[r2SCAN] HfPdCu4 (space group F-43m, #216): energy of formation = -0.33 eV per atom
[r2SCAN] PrPt (space group Cmcm, #63): states at the Fermi level per eV per atom of its element (Pr 5d) = 0.82, states at the Fermi level per eV per atom of its element (Pt 5d) = 0.13